First-principles data

r²SCAN+rVV10 gives amorphous Sb38As7Se55 (remark: a learned potential made the glass) a mass density ρm of 5.184 g/cc, a modulus of elasticity of 18.7 GPa, an average coordination number of 2.55, a mean bond distance of 2.635 Å and a formation energy of -0.154 eV/atom.
r2SCAN predicts that amorphous Fe72B14W14 (remark: a learned potential made the glass) has a mass density ρm of 9.656 g/cc, an average coordination number of 12.3, a mean bond distance of 2.549 Å and a formation energy of 0.157 eV/atom.
r²SCAN+rVV10 predicts that amorphous 9.3Nb2O5–13.1WO3–77.6TeO2 (mol%) (remark: a learned potential made the glass) has a mass density ρm of 5.657 g/cc, a modulus of elasticity of 53.8 GPa, an average cation coordination number of 4.52, a mean bond distance of 1.952 Å and a formation energy of -1.60 eV/atom.
r²SCAN+rVV10 gives amorphous Ge15Te50Se35 (remark: a learned potential made the glass) a mass density ρm of 5.007 g/cc, a modulus of elasticity of 16.3 GPa, an average coordination number of 2.38, a mean bond distance of 2.574 Å and a formation energy of -0.0243 eV/atom.
r²SCAN+rVV10 predicts that amorphous 34.8Ta2O5–55.1TiO2–10.1Al2O3 (mol%) (remark: a learned potential made the glass) has a mass density ρm of 5.835 g/cc, a modulus of elasticity of 99.2 GPa, an average cation coordination number of 5.42, a mean bond distance of 1.929 Å and a formation energy of -3.13 eV/atom.
r²SCAN+rVV10 predicts that amorphous 29.9Al2O3–50.7ZnO–19.4In2O3 (mol%) (remark: a learned potential made the glass) has a mass density ρm of 5.007 g/cc, a modulus of elasticity of 114 GPa, an average cation coordination number of 4.67, a mean bond distance of 1.969 Å and a formation energy of -2.32 eV/atom.
r2SCAN predicts that amorphous Fe73B27 (remark: a learned potential made the glass) has a mass density ρm of 7.219 g/cc, an average coordination number of 12.0, a mean bond distance of 2.426 Å and a formation energy of -0.0131 eV/atom.
r²SCAN+rVV10 gives amorphous 47.1Al2O3–52.9CaO (mol%) (remark: a learned potential made the glass) a mass density ρm of 2.936 g/cc, a modulus of elasticity of 97.6 GPa, an average cation coordination number of 4.85, a mean bond distance of 2.052 Å and a formation energy of -3.28 eV/atom.
r²SCAN+rVV10 predicts that amorphous As48Ag5Se47 (remark: a learned potential made the glass) has a mass density ρm of 4.764 g/cc, a modulus of elasticity of 20.5 GPa, an average coordination number of 2.72, a mean bond distance of 2.482 Å and a formation energy of -0.00520 eV/atom.
r²SCAN+rVV10 predicts that amorphous 39ZnO–27HfO2–22SnO2–12ZrO2 (mol%) (remark: a learned potential made the glass) has a mass density ρm of 7.026 g/cc, a modulus of elasticity of 119 GPa, an average cation coordination number of 5.48, a mean bond distance of 2.065 Å and a formation energy of -2.55 eV/atom.
r²SCAN+rVV10 predicts that amorphous Sn57Zn24Hf11Ga8 oxide (remark: a learned potential made the glass) has a mass density ρm of 6.639 g/cc, a modulus of elasticity of 123 GPa, an average cation coordination number of 5.45, a mean bond distance of 2.045 Å and a formation energy of -1.97 eV/atom.
r2SCAN gives amorphous Fe48Co27Y25 (remark: a learned potential made the glass) a mass density ρm of 6.521 g/cc, an average coordination number of 12.1, a mean bond distance of 2.807 Å and a formation energy of 0.0643 eV/atom.
r²SCAN+rVV10 gives amorphous 65SiO2–23BaO–12CaO (mol%) (remark: a learned potential made the glass) a mass density ρm of 3.387 g/cc, a modulus of elasticity of 57.5 GPa, an average cation coordination number of 5.04, a mean bond distance of 2.143 Å and a formation energy of -3.13 eV/atom.
r²SCAN+rVV10 predicts that amorphous 77HfO2-15ZrO2-8SiO2 (mol%) (remark: a learned potential made the glass) has a mass density ρm of 8.271 g/cc, a modulus of elasticity of 139 GPa, an average cation coordination number of 6.25, a mean bond distance of 2.084 Å and a formation energy of -3.65 eV/atom.
a learned potential predicts that amorphous As24S63.1Se12.9 has a ρ_mass of 2.873 g/cc, an atomic number density ρ0 of 35.74 atoms/nm³ and an average coordination number of 2.238.
r²SCAN+rVV10 gives amorphous 64.5ZnO–9.3In2O3–13.1SnO2–13.1WO3 (mol%) (remark: a learned potential made the glass) a mass density ρm of 6.404 g/cc, a modulus of elasticity of 90.5 GPa, an average cation coordination number of 4.91, a mean bond distance of 2.022 Å and a formation energy of -1.76 eV/atom.
r²SCAN+rVV10 gives amorphous 34.2Nb2O5–65.8SiO2 (mol%) (remark: a learned potential made the glass) a mass density ρm of 3.256 g/cc, a modulus of elasticity of 63.8 GPa, an average cation coordination number of 4.68, a mean bond distance of 1.801 Å and a formation energy of -2.88 eV/atom.
a learned potential gives amorphous Ge37Ga9Se54 a ρ_mass of 4.667 g/cc, an atomic number density ρ0 of 37.08 atoms/nm³ and an average coordination number of 3.023.
r²SCAN+rVV10 gives amorphous Ag20Ga13Se67 (remark: a learned potential made the glass) a mass density ρm of 5.530 g/cc, a modulus of elasticity of 27.8 GPa, an average coordination number of 3.51, a mean bond distance of 2.568 Å and a formation energy of -0.176 eV/atom.
r²SCAN+rVV10 predicts that amorphous 90.1HfO2-6Ta2O5-3.8Y2O3 (mol%) (remark: a learned potential made the glass) has a mass density ρm of 8.908 g/cc, a modulus of elasticity of 140 GPa, an average cation coordination number of 6.35, a mean bond distance of 2.109 Å and a formation energy of -3.65 eV/atom.
r²SCAN+rVV10 predicts that amorphous 58HfO2–23SrO–19SiO2 (mol%) (remark: a learned potential made the glass) has a mass density ρm of 6.914 g/cc, a modulus of elasticity of 103 GPa, an average cation coordination number of 5.99, a mean bond distance of 2.180 Å and a formation energy of -3.52 eV/atom.
r²SCAN+rVV10 gives amorphous La0.61Al0.39O0.614N0.59 (remark: a learned potential made the glass) a mass density ρm of 5.362 g/cc, a modulus of elasticity of 91.7 GPa, an average cation coordination number of 5.21, a mean bond distance of 2.309 Å and a formation energy of -2.45 eV/atom.
r²SCAN+rVV10 predicts that amorphous 38.9In2O3-48.6ZnO-12.5SnO2 (mol%) (remark: a learned potential made the glass) has a mass density ρm of 6.574 g/cc, a modulus of elasticity of 111 GPa, an average cation coordination number of 5.26, a mean bond distance of 2.108 Å and a formation energy of -1.71 eV/atom.
r²SCAN+rVV10 gives amorphous Si84Al16 oxide (remark: a learned potential made the glass) a mass density ρm of 2.311 g/cc, a modulus of elasticity of 69.1 GPa, an average cation coordination number of 4.00, a mean bond distance of 1.639 Å and a formation energy of -2.97 eV/atom.
r²SCAN+rVV10 gives amorphous 42Ga2O3–26.1In2O3–31.9WO3 (mol%) (remark: a learned potential made the glass) a mass density ρm of 6.070 g/cc, a modulus of elasticity of 85.0 GPa, an average cation coordination number of 4.96, a mean bond distance of 1.965 Å and a formation energy of -2.00 eV/atom.
r²SCAN+rVV10 gives amorphous 66.3ZrO2–25HfO2–8.7Al2O3 (mol%) (remark: a learned potential made the glass) a mass density ρm of 6.202 g/cc, a modulus of elasticity of 148 GPa, an average cation coordination number of 6.22, a mean bond distance of 2.090 Å and a formation energy of -3.61 eV/atom.
r²SCAN+rVV10 predicts that amorphous Si77P23 oxide (remark: a learned potential made the glass) has a mass density ρm of 2.361 g/cc, a modulus of elasticity of 63.3 GPa, an average cation coordination number of 4.03, a mean bond distance of 1.603 Å and a formation energy of -2.78 eV/atom.
r²SCAN+rVV10 predicts that amorphous 30.7In2O3–41.8ZnO–17SiO2–10.5SnO2 (mol%) (remark: a learned potential made the glass) has a mass density ρm of 5.935 g/cc, a modulus of elasticity of 105 GPa, an average cation coordination number of 4.99, a mean bond distance of 2.047 Å and a formation energy of -1.91 eV/atom.
r²SCAN+rVV10 gives amorphous Sb18Se53S29 (remark: a learned potential made the glass) a mass density ρm of 4.140 g/cc, a modulus of elasticity of 14.1 GPa, a mean bond distance of 2.434 Å and a formation energy of -0.00893 eV/atom.
a learned potential gives amorphous Si17As11Sb10Te45.9S16.1 a ρ_mass of 4.389 g/cc, an atomic number density ρ0 of 29.73 atoms/nm³ and an average coordination number of 2.664.
r²SCAN+rVV10 gives amorphous 62Ta2O5–38Y2O3 (mol%) (remark: a learned potential made the glass) a mass density ρm of 7.012 g/cc, a modulus of elasticity of 92.6 GPa, an average cation coordination number of 6.07, a mean bond distance of 2.113 Å and a formation energy of -3.35 eV/atom.
r2SCAN gives amorphous Co61B20Ti19 (remark: a learned potential made the glass) a mass density ρm of 7.394 g/cc, an average coordination number of 12.2, a mean bond distance of 2.474 Å and a formation energy of -0.156 eV/atom.